Computed values

- InGa7P6Sb2 in No. 6, neutral In-on-Sb antisite defect (In_Sb) (next to 3 Ga and 1 In), periodic cell with 32 atoms: HSE calculated HOMO-LUMO gap 0.000 eV
- Se2S in P21, As substituting for Se (site 2 of 2), 1 in 24: GW (G0W0 from r2SCAN) calculated HOMO-LUMO gap 1.219 eV
- zinc monoxide (ZnO), Zn-site Te (Te_Zn), doped with 5.56% tellurium: DD-RSH-CAM calculated HOMO-LUMO gap 2.183 eV
- stannite copper zinc tin sulphide, Cu-site Re (Re_Cu), 1 out of 8: r2SCAN+rVV10 (remark: doubtful: the moment doesn't fit the electron count, so bands are partly filled on this k-mesh) calculated HOMO-LUMO gap 0.000 eV
- Ga6PSb5 in No. 156, neutral Sb monovacancy (V_Sb) (site 2 of 5), periodic cell with 36 atoms: HSE calculated HOMO-LUMO gap 0.000 eV
- Pb3SnSSe3 in No. 25, Se-site As (As_Se) (site 2 of 3), 1 out of 12: HSE calculated HOMO-LUMO gap 0.000 eV
- copper aluminum selenide (CuAlSe2) in No. 84, neutral Al monovacancy (V_Al), periodic cell with 32 atoms: HSE calculated HOMO-LUMO gap 0.000 eV
- Cs4RbKSb2 in No. 187, neutral Sb monovacancy (V_Sb) (next to 8 Cs and 3 Rb), periodic cell with 32 atoms: DFT-LDA calculated HOMO-LUMO gap 0.000 eV